- RbBrF2 in P63/mmc: DFT (r2SCAN) mean electron effective mass 1.20 electron masses
- alpha-cristobalite aluminum orthophosphate: DFT (r2SCAN) mean Bader charge (Al) 2.60 e, mean Bader charge (P) 3.95 e, mean Bader charge (O) -1.64 e
- PtCu2F6 in C2/c: r2SCAN+rVV10 elastic constant (C44) 31.7 GPa, elastic constant (C55) 18.2 GPa, elastic constant (C66) 8.1 GPa, elastic constant (C15) 6.8 GPa, elastic constant (C25) 3.4 GPa, elastic constant (C35) -23.1 GPa
- YVSb3 in Pbcm: DFT (r2SCAN) sizes of spin moments (with spin-orbit coupling, V) 2.01 μB
- GaCuTeS in Cc: DFT (r2SCAN) elastic constant (C11) 116 GPa, elastic constant (C12) 31.0 GPa, elastic constant (C13) 54.5 GPa, elastic constant (C22) 115 GPa, elastic constant (C23) 54.3 GPa, elastic constant (C33) 95.7 GPa
- wolframite-type scandium orthoniobate in P2/c: DFT (r2SCAN) mean Bader basin volume (Sc) 8.5 Å³, mean Bader basin volume (Nb) 9.1 Å³, mean Bader basin volume (O) 13.1 Å³
- Np2BrCl8 in C2/m: r2SCAN+rVV10 volume 32.2 Å³ per atom
- ZnAu6Pd5 in Cmmm: DFT (r2SCAN) shear modulus 34.7 GPa, Young's modulus 97.3 GPa, Poisson ratio 0.40, density 15.3 g/cm³, hydrostatic bulk modulus 164 GPa, universal anisotropy index 1.4